Computed values

Formula; Symmetry; Functional; Result
trigonal Cs3Ag2HgF9; P-3m1, #164; r2SCAN; magnitude of the Ag spin magnetic moment with spin-orbit coupling 0.39 Bohr magnetons
Hf6VZn5; Cmmm; r2SCAN; magnitude of the V spin magnetic moment with spin-orbit coupling 1.95 Bohr magnetons
LaPaS3; Pnma; r2SCAN; magnitude of the Pa spin magnetic moment with spin-orbit coupling 0.98 Bohr magnetons
tetragonal LiPuF4; I41/a, #88; r2SCAN; magnitude of the Pu spin magnetic moment with spin-orbit coupling 4.28 Bohr magnetons
CmSeCl; Pnma; r2SCAN; absolute local spin moment on curium including SOC 6.59 Bohr magnetons
cubic Eu2ScSbO6; Fm-3m, #225; r2SCAN; "magnitude of the Eu spin magnetic moment with spin-orbit coupling 6.85 Bohr magnetons; net μ_spin (SOC) 13.96 μB per formula unit"
monoclinic Rh2Pt8Sn; C2/m, #12; r2SCAN; "magnitude of the Rh spin magnetic moment with spin-orbit coupling 0.60 Bohr magnetons; magnitude of the Pt spin magnetic moment with spin-orbit coupling 0.14 Bohr magnetons; net μ_spin (SOC) 2.22 μB per formula unit"
monoclinic Tl3InV2F9; C2/m, #12; r2SCAN+U; magnitude of the V spin magnetic moment with spin-orbit coupling 1.86 Bohr magnetons
orthorhombic CsYbCoS3; Cmcm, #63; r2SCAN+rVV10; "magnitude of the Yb spin magnetic moment with spin-orbit coupling 0.58 Bohr magnetons; magnitude of the Co spin magnetic moment with spin-orbit coupling 2.26 Bohr magnetons"
orthorhombic BiCu2F8; I222, #23; r2SCAN+U; "magnitude of the Cu spin magnetic moment with spin-orbit coupling 0.75 Bohr magnetons; net μ_spin (SOC) 1.04 μB per formula unit"
rhombohedral KLi6PtO6; R-3m, #166; r2SCAN; "magnitude of the Pt spin magnetic moment with spin-orbit coupling 0.21 Bohr magnetons; net μ_spin (SOC) 0.55 μB per formula unit"
hexagonal Ti6VTe2; P-62m, #189; r2SCAN; "magnitude of the V spin magnetic moment with spin-orbit coupling 0.83 Bohr magnetons; net μ_spin (SOC) 3.03 μB per formula unit"
K3CeNp2Te6; C2/m; r2SCAN+rVV10; "magnitude of the Ce spin magnetic moment with spin-orbit coupling 1.06 Bohr magnetons; magnitude of the Np spin magnetic moment with spin-orbit coupling 3.71 Bohr magnetons; net μ_spin (SOC) 8.76 μB per formula unit"
monoclinic NbCoPt6; C2/m, #12; r2SCAN; "magnitude of the Co spin magnetic moment with spin-orbit coupling 2.24 Bohr magnetons; net μ_spin (SOC) 2.47 μB per formula unit"
rhombohedral TlAgFe2Cl8; R-3, #148; r2SCAN+U+rVV10; "magnitude of the Fe spin magnetic moment with spin-orbit coupling 3.87 Bohr magnetons; magnitude of the Cl spin magnetic moment with spin-orbit coupling 0.14 Bohr magnetons"
NaPu2Br6; R3; r2SCAN+U; "magnitude of the Pu spin magnetic moment with spin-orbit coupling 5.05 Bohr magnetons; net μ_spin (SOC) 10.74 μB per formula unit"